AlScN2(11-20) slab in R-3m, #166, 4.5 Å thick film
functional: DFT-PBEsol
surface energy σ: 3.12 J/m^2

ZnMg(100) slab in Pmmn, #59, 9.3 Å thick film
functional: PET-OMat-S (machine-learned potential)
surface energy σ: 0.61 J/m^2

AlAg(10-11) slab in R-3m, #166, 10.2 Å thick film
functional: MACE-MPA-0 (machine-learned potential)
surface energy σ: 0.79 J/m^2

SnO2(0001) slab in P3121, #152, 10.6 Å thick film
functional: DFT-PBE
surface energy σ: 0.46 J/m^2

NiCoFe(100) slab in Imm2, #44, 5.0 Å thick film
functional: DFT-PBE
surface energy σ: 2.29 J/m^2

InNi2La2(100) slab in P4/mbm, #127, 7.5 Å thick film
functional: DFT (LDA)
remark: doubtful: it includes the strain energy of another functional's geometry
surface energy σ: 1.28 J/m^2

NiCoHfSi2(100) slab in I-4m2, #119, 7.5 Å thick film
functional: PET-OMat-S (machine-learned potential)
surface energy σ: 2.17 J/m^2

CdPb2S2Se(10-10) slab in P-3m1, #164, 10.7 Å thick film
functional: DFT-PBEsol
surface energy σ: 0.46 J/m^2

WVN2(100) slab in Imm2, #44, 5.6 Å thick film
functional: PET-OMAD-S (machine-learned potential)
surface energy σ: 2.82 J/m^2

bcc V(110) slab, 12.7 Å thick film
functional: PET-MAD-S 1.6 (machine-learned potential)
surface energy σ: 2.63 J/m^2
lab value: V (bcc, Im-3m): mean surface energy = 2.5 J/m²

Al2InLu2As(010) slab in Amm2, #38, 6.3 Å thick film
functional: PBE+D3
remark: doubtful: it includes the strain energy of another functional's geometry
surface energy σ: 1.16 J/m^2

ZrHf4C5(110) slab in C2/m, #12, 9.3 Å thick film
functional: DFT-PBE
remark: doubtful: it includes the strain energy of another functional's geometry
surface energy σ: 3.67 J/m^2

AlNaK2F6(110) slab in Fm-3m, #225, 11.5 Å thick film
functional: SevenNet-l3i5 (machine-learned potential)
surface energy σ: 0.49 J/m^2

In2AlAs2Sb in Imm2, (010) surface, 4.3 Å film
functional: PBE+D3
remark: doubtful: it includes the strain energy of another functional's geometry
surface energy σ: 0.59 J/m^2

AlInAsSb(11-20) slab in R3m, #160, 3.9 Å thick film
functional: DFT (LDA)
surface energy σ: 0.40 J/m^2

beta-Sn3N4 in P63/m, (0001) surface, 8.6 Å film
functional: PBE+D3(BJ)
remark: doubtful: it includes the strain energy of another functional's geometry
surface energy σ: 1.80 J/m^2

Ru2PSb(010) slab in Pmn21, #31, 19.4 Å thick film
functional: DFT-PBE
surface energy σ: 1.35 J/m^2

PtRu3(100) slab in Imm2, #44, 6.8 Å thick film
functional: DFT-PBEsol
surface energy σ: 3.30 J/m^2

AlInN2(010) slab in Pmc21, #26, 5.8 Å thick film
functional: DFT-PBE
remark: doubtful: it includes the strain energy of another functional's geometry
surface energy σ: 1.40 J/m^2

Au2Na2TeSe(010) slab in Amm2, #38, 7.0 Å thick film
functional: DFT-PBE
surface energy σ: 0.15 J/m^2

Al3InSc2N6(10-10) slab in P31m, #157, 14.8 Å thick film
functional: DFT-PBEsol
surface energy σ: 1.44 J/m^2

PtCuAl4 in P4/mmm, (101) surface, 6.7 Å film
functional: DFT-PBEsol
surface energy σ: 1.30 J/m^2

In2CS(11-20) slab in R3m, #160, 3.8 Å thick film
functional: DFT-PBEsol
surface energy σ: 0.73 J/m^2

WMoN2 in P3m1, (11-20) surface, 4.4 Å film
functional: PET-MAD-S 1.6 (machine-learned potential)
surface energy σ: 1.43 J/m^2